Simulation summary

formula; symmetry; case; functional; remark; result
reaction [La(H₂O)₉]³⁺ + C₆H₄O₂²⁻ ⇌ [La(C₆H₄O₂)(H₂O)₇]⁺ + 2 H₂O in aqueous solution; -; ligand, in any protonation state: catecholate; ωB97M-V/SMD//B3LYP-D4 with no outer waters; "this method missed its lab check; the method's mean absolute error on like measurements is 8.1 log units"; "binding constant expressed as log10 K at 25 °C 19.9; standard Gibbs free energy of reaction at 25 °C -113.6 kJ/mol"
gas-phase ligand exchange between Nb(CH₃O)₅ and Si₂H₆ to form NbH(CH₃O)₄ and CH₃OSiH₂SiH₃; -; -; ωB97M-V//ωB97X-D3(BJ); -; "quantum tunnelling correction factor at 100 °C from the Eckart model for the highest transition state 1; quantum tunnelling correction factor at 200 °C from the Eckart model for the highest transition state 1; quantum tunnelling correction factor at 300 °C from the Eckart model for the highest transition state 1; quantum tunnelling correction factor at 400 °C from the Eckart model for the highest transition state 1"
adsorbed CH₃CH(CH₃)NH₂ on Si-terminated CoSi₂(111); -; -; rev-vdW-DF2; -; "d(N_ads–Si_surf), shortest 1.97 Å; internal C-C bond length of the adsorbate 1.52 Å; C–N bond distance in the adsorbate 1.52 Å"
cubic RuAl; Pm3̄m, #221; uniaxial tension along [111] superimposed on a constant hydrostatic pressure of 8 GPa, other stress components relaxed, stress and strain relative to the hydrostatic state; RPBE; -; "Cauchy stress at 1% tensile strain 3.23 GPa; Cauchy stress at 2.5% tensile strain 7.53 GPa; Cauchy stress at 5% tensile strain 13.4 GPa; Cauchy stress at 7.5% tensile strain 17.9 GPa; Cauchy stress at 10% tensile strain 21.1 GPa; Cauchy stress at 12.5% tensile strain 23.3 GPa"
bare (0001) face of ruthenium; -; "reaction MoO2Cl2 → MoO2Cl* + Cl* at a full inhibitor layer of ethanol (bound by EtOH → C2H5O* + ½ H2; 5.7 per nm²), in-plane cell area 1.57 nm², pressure of the gas 10 Pa"; transition-state theory on r2SCAN+rVV10; "not checked against measurements; from a constrained structure, not a true saddle; the adsorbed precursor is ionized, so this holds only at about one per cell; the inhibitors move aside, over an unknown barrier; the top may be a constrained point on the way into the layer; with estimated vibrations"; "log10(A / s⁻¹) for the reaction from the adsorbed state at 400 °C 12.2; log10(k/s⁻¹) from the adsorbed state at 400 °C 7.4"
a-In–Ga–Zn–O with cation ratio In:Ga:Zn = 4:1:1; -; "O atom (bonded to 3 In and 1 Zn; 2.51 Å from the defect) at interstitial H (charge +1; as a hydroxyl; nearest metals In at 2.3 Å, In at 2.6 Å, Zn at 2.6 Å, In at 2.6 Å and In at 2.8 Å)"; HSE06 on r2SCAN geometries; "such values missed their lab check; a learned potential made the glass"; ¹⁷O quadrupole coupling constant (C_Q) 2.45 MHz
gas-phase reaction cyclo[CH2CH2CH2CH2CH2] → cyclo[CH2CH2CH2CHCH] + H2; -; -; transition-state theory on r2SCAN-D4//PBE0-D3(BJ) with Lindemann falloff; the same calculation in ωB97M-V missed its lab check on main-group rates; lg(k/s⁻¹) at 300 °C in 100 Pa of N₂ -28.0
pristine (100) surface of TiN; -; reaction Mo(C6H6)2 → C12H11Mo* + H* (by C-H scission, on the surface's metal atoms), in-plane cell area 1.16 nm², pressure of the gas 10 Pa; transition-state theory on rev-vdW-DF2//r2SCAN+rVV10; "this method missed its lab check on sticking probabilities; a structure isn't fully relaxed"; "log10 of the rate constant of the reverse reaction in s⁻¹ at 250 °C -12.2; base-10 logarithm of the reactive sticking coefficient, 250 °C -8.0"
(2×1)-reconstructed Ge(100) carrying one Cl on every dimer atom; -; etch step (*Ge)2(*GeCl)GeCl + H(g) → (*Ge)2GeHCl + *GeCl• (H• breaking the Ge-Ge dimer bond), 1.28 nm² surface cell; r2SCAN+rVV10; -; change in zero-point energy from the separated reactants to the product 0.19 eV
amorphous In-Zn oxide (In:Zn = 1:3); -; "Zn atom (bonded to 4 O; 2.35 Å from the defect) at interstitial H (charge -1; as a hydroxyl; nearest metals Zn at 2.4 Å, In at 2.5 Å, Zn at 2.6 Å, In at 2.6 Å and Zn at 2.8 Å)"; r2SCAN; "not checked against measurements; a learned potential made the glass; metals trap two of the electrons, and in HSE06 such forms are almost never as stable as charge +1; includes a lasting rearrangement of the glass; without the cell's charged background, about 0.2 eV higher per unit of positive charge; with the core hole its sign may differ"; "Zn 1s BE shift (initial state only) vs. mean Zn BE of the defect-free film -0.27 eV; Zn 1s binding energy shift without final-state effects, relative to the same atom in the absence of the defect 0.16 eV"
gas-phase reaction Pt(PMe3)2 → Pt(PMe3) + PMe3; -; -; a collision-limit estimate on ωB97M-V//PBE0-D3(BJ); not checked against measurements; "log10 of the upper limit to the high-pressure-limit rate constant (s⁻¹) at 200 °C -4.9; log10 of the upper limit to the high-pressure-limit rate constant (s⁻¹) at 300 °C -0.8; log10 of the upper limit to the high-pressure-limit rate constant (s⁻¹) at 400 °C 2.1"
bare (110) face of tungsten; -; "reaction MeSO3H → CH3O3S* + H* (by C-H scission; MeSO3H = methanesulfonic acid), 1.13 nm² supercell"; rev-vdW-DF2//r2SCAN+rVV10; not checked against measurements; ΔE_r for forming the adsorbed products from the non-interacting reactants, with the surface annealed -1.85 eV
hydroxylated α-cristobalite SiO₂(101) with 4.9 single silanols per nm²; -; "etch step (*NH)(*O)2SiF + HCl(g) → (*O)2SiClF···*NH2 (HCl adding across the Si-N back bond; NH in place of one of the site's O neighbours), 1.63 nm² surface cell"; RPBE//r2SCAN+rVV10; r2SCAN+rVV10 missed its lab check on barriers; "activation energy from the adsorbed state 0.76 eV; relative energy of the transition state, with the separated reactants as zero 0.72 eV; reverse barrier 0.09 eV"
wurtzite GaN with Mg on 25% of the cation sites and W on 8.33% of the cation sites; -; stress-free, one quasi-random Ga32Mg12W4N48 cell; r2SCAN; not checked against measurements; "clamped static relative permittivity perpendicular to the c axis 11.31; κ_33 (static, fixed strain) 12.56"
aqueous reaction Si(OH)₃-OH + NH₃ (Si-O bond cleavage); -; microsolvated by 3 extra waters, 1 mol/L etchant, associative route; r2SCAN-D4/SMD//B3LYP-D4; "this method missed its lab check; the change with temperature is unreliable"; per-bond log10 TST rate (rate in s⁻¹) for 1 M etchant at T = 80 °C -2.9
gaseous RhCl3; -; 10 Pa in 100 Pa N₂; PBE0-D3(BJ); "not checked against measurements; a ground state's spin is unsure"; "base-10 logarithm of the equilibrium fraction of formula units that are monomeric at 100 °C -5.7; base-10 logarithm of the equilibrium fraction of formula units that are monomeric at 200 °C -3.1; base-10 logarithm of the equilibrium fraction of formula units that are monomeric at 300 °C -1.4; base-10 logarithm of the equilibrium fraction of formula units that are monomeric at 400 °C -0.3"
Ge–Ge oxidation in GeH₂(GeH₃)–GeH₃ (Ge cluster model) by HO₂⁻(aq); -; +3 explicit H2O, 1 M etchant, 1-step oxidation; DLPNO-CCSD(T)/CBS//B3LYP-D4 plus ωB97M-V/SMD solvation; "this method missed its lab check; the change with temperature is unreliable; ωB97M-V's barriers for Ge and SiGe are far above those from measured etch rates"; per-bond log10 TST rate (rate in s⁻¹) for 1 M etchant at T = 80 °C -5.4
bare (110) face of molybdenum; -; "reaction [C2H5O]* + Mo(PhEt)2 → [C2H5O]Mo(PhEt)* + PhEt (Mo(PhEt)2 = bis(ethylbenzene)molybdenum) at a full inhibitor layer of ethanol (bound by EtOH → C2H5O* + ½ H2; 5.9 per nm²), less one molecule per cell,, in-plane cell area 1.54 nm², pressure of the gas 10 Pa"; transition-state theory on optB88-vdW//r2SCAN+rVV10; "not checked against measurements; a structure isn't fully relaxed; from a constrained structure, not a true saddle; the reference layer relaxed to a lower form; the separated products may be too high; with estimated vibrations"; "common logarithm of the net per-site reaction rate in s⁻¹ at 150 °C, competition from other reactions ignored -21.2; common logarithm of the net per-site reaction rate in s⁻¹ at 250 °C, competition from other reactions ignored -17.6; common logarithm of the net per-site reaction rate in s⁻¹ at 350 °C, competition from other reactions ignored -15.1"
one Br atom on free-standing monolayer h-BN with a divacancy; -; -; rev-vdW-DF2 on r2SCAN+rVV10 geometries; barely checked against measurements; "binding energy E_b at the lowest-energy site (with respect to the isolated atom, positive for binding) 3.28 eV; energy relative to ½ Br2 (at its deepest site) -2.05 eV; energy relative to an adatom on the pristine sheet (at its deepest site) -2.70 eV"
lead at the Σ9 (221)[11̄0] symmetric tilt grain boundary in fcc aluminum; -; solute concentration at the boundary of 1 atom/0.96 nm²; PBEsol; the same calculation in r2SCAN missed its lab check; solute segregation energy to the lowest-energy site from a substitutional site in bulk Al (negative if bound) -0.65 eV
rhombohedral ZnInGaO₄; R3m, #160; B-on-In substitution; DD-RSH-CAM; a further charge may be stable; lower end of the stable charge-state range 0.00 e
Si–O bond cleavage by aqueous F⁻ in the low-k organosilicate cluster model Si(CH₃)₂(OH)-OH; -; microsolvated by 3 extra waters, 1 mol/L etchant, associative route; B3LYP-D4/C-PCM; this method missed its lab check; ΔG at 25 °C from the lower to the upper of the two points defining the ωB97M-V barrier 99.8 kJ/mol
gas-phase dissociation GaH3(NH3)⁺ (in loosely held pieces) → GaH2(NH3) + H⁺; -; -; ωB97M-V//ωB97X-D3(BJ); not checked against measurements; dissociation energy at 0 K 8.45 eV
sublimation Zn4(C5H9O)4(Et)4(s) → Zn4(C5H9O)4(Et)4(g) (C5H9O has SMILES [O-]C1CCCC1); -; molecular lattice, space group P21, primitive-cell Z = 2; PBE0-D4//rev-vdW-DF2; the same calculation in rev-vdW-DF2 missed its lab check on differences between like compounds; "energy of sublimation in the static-lattice approximation 157.3 kJ/mol; Δ_subH at 298 K (approximated by static Δ_subE − 2RT) 152.3 kJ/mol; D4 dispersion contribution to the static sublimation energy 182.4 kJ/mol"
substitutional Al on the Hf site with a paired O vacancy at the 180° domain boundary on the (010) plane in polar Pca2₁ HfO₂; -; tetragonal mode unflipped at the wall, zero polar-layer shift, total defect charge +1, sites (0, 0, 0) and (-0.25, -0.25, 0.25) of the nonpolar prototype cell, 3-fold O site, areal pair density 1/(53 Å²); LDA on r2SCAN+rVV10 geometries; "not checked against measurements; the wall slides freely from some places; the wall is held partway through a step, so it depends on the defects' spacing; uncorrected for its images' field, which can attract the wall"; defect binding energy at the domain wall, where positive values favor binding 1.298 eV
GaN; -; B-on-Ga substitution complexed with a H interstitial, charge +1, atom: N with 1 H at 1.01 Å and 3 Ga at 1.94 to 1.95 Å, 1.0 Å from the defect; r2SCAN; -; "ground-state q_Bader(N) -1.48 e; N Bader charge variation ΔQ with respect to the perfect lattice 0.13 e"
gaseous Ir(C5Me5); -; name: (pentamethylcyclopentadienyl)iridium; ωB97M-V without VV10//ωB97X-D3(BJ); "not checked against measurements; a ground state's spin is unsure"; static electronic polarizability (α_xx + α_yy + α_zz)/3 26.4 Å3
loss of H⁺ and H₂O from the neutral complex [Al(OH)₃(H₂O)₂] to form [Al(OH)₄]⁻ in water; -; -; PBE0-D3(BJ)/SMD//B3LYP-D4 with 12 explicit outer waters; "the same calculation in ωB97M-V/SMD missed its lab check; the method's mean absolute error on like measurements is 2.2 log units"; pKa value at 25 °C 3.3
Si; -; substitutional Br dopant, q = +1; HSE06; rough, as its electronic state depends on the k-points; "smallest eigenvalue of the on-site force-constant matrix of Br 1.7 eV/Å²; Br self-force constant in the principal direction of intermediate stiffness 1.7 eV/Å²; on-site force constant of Br along the stiffest direction 2.2 eV/Å²"
Si0.5Ge0.5(100), with OH on each dimer's Si and H on its Ge, on alternate sides of the row; -; reaction OH* + BuSH → SBu* + H2O (BuSH = butanethiol), 1.22 nm² cell, gas at 10 Pa; transition-state theory on ωB97M-V//r2SCAN+rVV10; "r2SCAN+rVV10 missed its lab check on sticking probabilities; one random arrangement of the alloy; with estimated vibrations"; "common logarithm of the net per-site reaction rate in s⁻¹ at 150 °C, competition from other reactions ignored -11.8; common logarithm of the net per-site reaction rate in s⁻¹ at 250 °C, competition from other reactions ignored -9.8; common logarithm of the net per-site reaction rate in s⁻¹ at 350 °C, competition from other reactions ignored -8.5; common logarithm of the net per-site reaction rate in s⁻¹ at 450 °C, competition from other reactions ignored -7.5"
Al(CH3CH(CH2)CH3)2(iPr-amd) adsorbed on Al-terminated θ-CuAl2(001); -; iPr-amd: N,N'-diisopropylacetamidinate; optB88-vdW//rev-vdW-DF2; the same calculation in rev-vdW-DF2 missed its lab check; "adsorption energy (negative values indicate binding) -1.33 eV; formation energy w.r.t. Al(s) + CH₄(g) + NH₃(g) + H₂(g) 8.79 eV"
gas-phase dissociation Nb(NtBu)Br3 → NbBr3 + NtBu; -; -; B2GP-PLYP-D3(BJ)//ωB97X-D3(BJ); "not checked against measurements; the double hybrid and the other functionals disagree"; BDE at 0 K 6.20 eV